Task: estimate the B2GP-PLYP-D3(BJ)//ωB97X-D3(BJ) result for the gas-phase DEA channel Fe(CO)(NO)2 + e⁻ → Fe(NO)2⁻ + CO (remark: not checked against measurements).
Answer: thermochemical threshold E_th(0 K) -0.25 eV

Task: estimate the CCSD(T)//ωB97X-D3(BJ) result for the gas-phase dissociative electron attachment e⁻ + MnOF → MnO + F⁻ (remark: not checked against measurements).
Answer: thermochemical threshold E_th(0 K) 1.53 eV

Task: estimate the ωB97M-V//ωB97X-D3(BJ) result for the gas-phase dissociative ionization e⁻ + AlMe2(NHMe) → AlMe(NHMe)⁺ + CH3 + 2 e⁻ (remark: not checked against measurements).
Answer: thermochemical threshold E_th(0 K) 9.85 eV

Q: What does CCSD(T)//ωB97X-D3(BJ) give for non-resonant production of the Os⁺/H⁻ ion pair by electron impact on gaseous OsH (remark: not checked against measurements)?
A: The thermochemical threshold E_th(0 K) is 10.11 eV.

Task: estimate the B2GP-PLYP-D3(BJ)//ωB97X-D3(BJ) result for the gas-phase dissociative ionization e⁻ + BMe2 → BMe + CH3⁺ + 2 e⁻ (remark: not checked against measurements).
Answer: thermochemical threshold E_th(0 K) 13.00 eV

Task: estimate the CCSD(T)//ωB97X-D3(BJ) result for the gas-phase dissociative ionization e⁻ + SnMe2I2 → SnMe2I + I⁺ + 2 e⁻ (remark: not checked against measurements).
Answer: thermochemical threshold E_th(0 K) 13.04 eV

Task: estimate the PBE0-D3(BJ)//ωB97X-D3(BJ) result for the gas-phase dissociative ionization e⁻ + BH2Br → BHBr + H⁺ + 2 e⁻ (remark: not checked against measurements).
Answer: thermochemical threshold E_th(0 K) 17.90 eV

Q: What does ωB97M-V//ωB97X-D3(BJ) give for dissociative electron ionisation of an isolated TaFCl2 molecule giving neutral TaCl2, F⁺ and 2 outgoing electrons (remark: not checked against measurements; a ground state's spin is unsure; spin-contaminated)?
A: The thermochemical threshold E_th(0 K) is 23.99 eV.

Task: estimate the ωB97M-V//ωB97X-D3(BJ) result for the gas-phase dissociative electron attachment e⁻ + SiH2(iBu) → SiH(iBu) + H⁻ (remark: not checked against measurements).
Answer: thermochemical threshold E_th(0 K) 1.98 eV

Task: estimate the B2GP-PLYP-D3(BJ)//ωB97X-D3(BJ) result for the gas-phase dissociative electron attachment e⁻ + TaH2 → TaH + H⁻ (remark: not checked against measurements; a ground state's spin is unsure).
Answer: thermochemical threshold E_th(0 K) 2.19 eV

Task: estimate the PBE0-D3(BJ)//ωB97X-D3(BJ) result for dissociative electron ionisation of an isolated NH2OH molecule giving neutral HONH, H⁺ and 2 outgoing electrons (parent molecule: hydroxylamine).
Answer: thermochemical threshold E_th(0 K) 17.04 eV

Task: estimate the B2GP-PLYP-D3(BJ)//ωB97X-D3(BJ) result for the gas-phase ion-pair formation e⁻ + P(OMe) → P⁻ + OCH3⁺ (rearranged) + e⁻ (remark: not checked against measurements).
Answer: thermochemical threshold E_th(0 K) 9.78 eV

Task: estimate the B2GP-PLYP-D3(BJ)//ωB97X-D3(BJ) result for the gas-phase dissociative electron attachment e⁻ + n-C4H10 → C2H5⁻ + C2H5 (parent molecule: butane) (remark: not checked against measurements).
Answer: thermochemical threshold E_th(0 K) 3.92 eV

Q: What does CCSD(T)//ωB97X-D3(BJ) give for the polar dissociation of an isolated WOBr2 molecule to WOBr⁺ and Br⁻ by electron impact (remark: not checked against measurements; some of this molecule's thresholds have a large triples correction; a ground state's spin is unsure)?
A: The thermochemical threshold E_th(0 K) is 9.11 eV.

Q: What does PBE0-D3(BJ)//ωB97X-D3(BJ) give for dissociative electron ionisation of an isolated CHClBr2 molecule giving neutral CHClBr, Br⁺ and 2 outgoing electrons?
A: The thermochemical threshold E_th(0 K) is 14.20 eV.

Task: estimate the ωB97M-V//ωB97X-D3(BJ) result for the gas-phase dissociative ionization e⁻ + SiMe3(NMe2) → SiMe3 + NMe2⁺ + 2 e⁻ (remark: not checked against measurements; a ground state's spin is unsure; the ion is taken intact, though it has a lower isomer).
Answer: thermochemical threshold E_th(0 K) 12.95 eV

Task: estimate the ωB97M-V//ωB97X-D3(BJ) result for the gas-phase dissociative ionization e⁻ + CF3CH2OH → CF3CHOH⁺ + H + 2 e⁻ (parent molecule: 2,2,2-trifluoroethanol).
Answer: thermochemical threshold E_th(0 K) 12.20 eV

Task: estimate the PBE0-D3(BJ)//ωB97X-D3(BJ) result for the polar dissociation of an isolated TaOCl2 molecule to TaCl2⁺ and O⁻ by electron impact (remark: not checked against measurements).
Answer: thermochemical threshold E_th(0 K) 14.29 eV

Q: What does PBE0-D3(BJ)//ωB97X-D3(BJ) give for the gas-phase dissociative ionization e⁻ + C6H6 → Ph + H⁺ + 2 e⁻ (parent molecule: benzene)?
A: The thermochemical threshold E_th(0 K) is 18.29 eV.

Q: What does PBE0-D3(BJ)//ωB97X-D3(BJ) give for dissociative electron ionisation of an isolated PO(OH)2 molecule giving neutral P(OH)2, O⁺ and 2 outgoing electrons (remark: not checked against measurements)?
A: The thermochemical threshold E_th(0 K) is 19.17 eV.

Task: estimate the r2SCAN-D4//ωB97X-D3(BJ) result for the gas-phase dissociative ionization e⁻ + SiMe(NC4H8) → Si(NC4H8)⁺ + CH3 + 2 e⁻ (ligand: pyrrolidino) (remark: not checked against measurements).
Answer: thermochemical threshold E_th(0 K) 9.25 eV

Task: estimate the CCSD(T)//ωB97X-D3(BJ) result for the gas-phase dissociative electron attachment e⁻ + GeCl(OMe) → GeCl⁻ + OCH3 (remark: not checked against measurements).
Answer: thermochemical threshold E_th(0 K) 2.70 eV

Q: What does PBE0-D3(BJ)//ωB97X-D3(BJ) give for the gas-phase ion-pair formation e⁻ + ZrMeCl2 → ZrCl2⁺ + CH3⁻ + e⁻ (remark: not checked against measurements)?
A: The thermochemical threshold E_th(0 K) is 10.38 eV.

Q: What does PBE0-D3(BJ)//ωB97X-D3(BJ) give for the gas-phase dissociative electron attachment e⁻ + TaF(NH2) → TaF + NH2⁻ (remark: not checked against measurements; a ground state's spin is unsure)?
A: The thermochemical threshold E_th(0 K) is 4.00 eV.